With PBE+D3(BJ), we obtain for the Bi_Se defect (site 1 of 4) in trigonal MoTiS₂Se₂ [P3m1, No. 156] (1 of 12 replaced) an a of 3.293 Å, a c-axis lattice parameter of 24.67 Å, an average bond length at the dopant site (3 nearest neighbors) of 2.882 Å and a change in cell volume per atom of 1.282 %.
Calculations on a trigonal Al₂Co(112̄0) slab [P3̄m1, No. 164] (film thickness 5.5 Å) with BLYP yield a DOS within ~0.2 eV of E_F of 0.931 states/eV per atom, a spin polarization near E_F of -29.69 % and a highest spin moment of any atom of 1.095 Bohr magnetons.
Calculations on a neutral Si vacancy in ThSiS [I4/mmm] (30-atom cell, from the pure elements) with r2SCAN meta-GGA (remark: doubtful) yield an E_form of 1.40 eV.
With PET-MAD-S 1.6 (machine-learned potential), we obtain for a tetragonal SnSb(100) slab [P4/mmm, No. 123] (film thickness 9.3 Å) a surface energy γ of 0.38 J/m^2.
Calculations on the (010) surface of CoNiF4 [Cmmm] (6.7 Å film) with r²SCAN+rVV10 yield a magnetic moment per atom of 0.83 μB/atom.
Calculations on the (10-10) surface of wurtzite CdS [P63mc] (3.6 Å film) with DFT (PBEsol) yield an average nearest-neighbor distance ⟨d_NN⟩ of 2.438 Å, a film thickness t from the outermost nuclear positions of 1.712 Å and a shortest interatomic distance of 2.438 Å.
Calculations on the V_Sb⁰ defect (site 1 of 4) in monoclinic AlIn₅N₂Sb₄ [Pm, No. 6] (relative to the pure elements, supercell of 24 atoms) with DFT-LDA (remark: doubtful: it includes the strain energy of another functional's geometry) yield an E_form of 1.83 eV.
Calculations on a rhombohedral SnCdAs₂(112̄0) slab [R3̄m, No. 166] (film thickness 4.0 Å) with DFT (PBEsol) yield an ionization potential (IP) of 5.09 eV.
Calculations on Mg3SbBi [P3m1] (under -0.8% of biaxial strain in the (0001) plane) with DFT (PBEsol) yield an a of 4.566 Å and a c-axis lattice parameter of 7.290 Å.
With PBE0@PBE, we obtain for α-cristobalite-like CO₂ [P4₁2₁2, No. 92] a calculated minimum direct band gap of 10.03 eV.
Calculations on a W(110) slab (film thickness 11.2 Å) with DFT-LDA (remark: doubtful: it includes the strain energy of another functional's geometry) yield a surface energy γ of 3.69 J/m^2. In the lab, W (bcc, Im-3m) shows a mean surface energy of 2.8 J/m².
With vdW-DF-C09, we obtain for a tetragonal ordered PbS₀.₈Se₀.₂(100) slab [I4/mmm, No. 139] (film thickness 4.2 Å) an electron affinity of 3.15 eV.
Calculations on the Sb_Cd defect in trigonal Zn₂CdS₃ [P3m1, No. 156] (1 of 4 replaced) with WC yield a substitution energy of 2.75 eV.
Calculations on rhombohedral Sn₃TiS₄TeSe₃ [R3m, No. 160] with r2SCAN meta-GGA yield a calculated energy gap of 0.00 eV.
With DFT (PBEsol), we obtain for a monoclinic InSc₅N₆(100) slab [C2/m, No. 12] (film thickness 9.5 Å) an ionization potential (IP) of 3.55 eV.
Calculations on a neutral Cu vacancy in KCuNb2O6 [R32] (40-atom cell, from the pure elements) with DFT (PBE) yield an E_form of -0.77 eV.
With PET-OMAD-S (machine-learned potential), we obtain for a CsCl-type HgLa(110) slab [Pm3̄m, No. 221] (film thickness 11.1 Å) a surface energy γ of 0.64 J/m^2.
With EAM (force field), we obtain for the (10-10) surface of AuAg [R-3m] (5.9 Å film) a surface energy γ of 1.09 J/m^2.
With DFT (PBEsol), we obtain for an orthorhombic PbSnGe₂(100) slab [Pmn2₁, No. 31] (film thickness 8.8 Å) an average nearest-neighbor distance ⟨d_NN⟩ of 2.674 Å, a film thickness t from the outermost nuclear positions of 7.395 Å and a shortest interatomic distance of 2.627 Å.
With DFT (PBE), we obtain for a hexagonal CrSr₃N₃(0001) slab [P6₃/m, No. 176] (film thickness 5.2 Å) (remark: doubtful) a calculated minimum direct band gap of 0.455 eV.
With r²SCAN+SOC, we obtain for orthorhombic Nb₂TiN₃ [Cmcm, No. 63] (remark: doubtful: it includes the strain energy of another functional's geometry) a ΔH_f of -1.47 eV atom⁻¹.
Calculations on the V_Te⁰ defect in monoclinic Hg₂Cd₂Se₃Te [Pm, No. 6] (32-atom host supercell) with HSE03 yield a calculated widest band gap in the vicinity of the Fermi level of 1.257 eV and a calculated E_LUMO − E_HOMO of 1.257 eV.
With DFT (PBEsol), we obtain for the Y_La defect in hexagonal La₂O₂S (1 of 12 replaced) an a of 4.000 Å, a c-axis lattice parameter of 6.854 Å, an average bond length at the dopant site (4 nearest neighbors) of 2.274 Å and a change in cell volume per atom of -1.403 %.
With HSE06@PBE, we obtain for an orthorhombic Al₃P₂As(100) slab [Pmn2₁, No. 31] (film thickness 7.9 Å) a calculated energy gap of 2.09 eV.
Calculations on HfPb2Si3N8 [C2] with DFT (PBE) (remark: doubtful: it includes the strain energy of another functional's geometry) yield a ΔH_f of -0.25 eV atom⁻¹.
Calculations on a rhombohedral LaNaOSe(112̄0) slab [R3m, No. 160] (film thickness 10.0 Å) with r2SCAN meta-GGA yield an ionization potential (IP) of 4.36 eV.
With PBE+D3(BJ), we obtain for monoclinic Sn₃HfSe₈ [P2/m, No. 10] a DOS within ~0.4 eV of E_F of 0.147 states/eV per atom.
With DFT (PBEsol), we obtain for the Bi_Hf defect in tetragonal Hf₂ZrBa₃O₉ [P4/mmm, No. 123] (1 of 4 replaced) (remark: doubtful) a substitution energy of 8.30 eV.
With DFT (PBE), we obtain for a rhombohedral WVCN(112̄0) slab [R3m, No. 160] (film thickness 6.1 Å) a surface energy γ of 2.04 J/m^2.
Calculations on the Ge_Sn defect (site 1 of 4) in orthorhombic Sn₄CuAg₁₁ [Pmm2, No. 25] (doped with 25% germanium) with DFT (PBE) yield an a of 4.784 Å, a lattice parameter b of 6.023 Å, a c-axis lattice parameter of 10.37 Å, an average bond length at the dopant site (12 nearest neighbors) of 2.957 Å and a change in cell volume per atom of -1.971 %.
With r²SCAN+D3(BJ)-ATM, we obtain for the (110) surface of ScInN2 [P4/mmm] (6.9 Å film) a calculated minimum direct band gap of 0.811 eV.
Calculations on the Mg_Cd⁰ defect in rhombohedral ordered Mg₀.₅Cd₀.₅S [R3̄m, No. 166] (relative to the pure elements, supercell of 28 atoms) with MACE-MPA-0 (machine-learned potential) yield an E_form of -1.87 eV.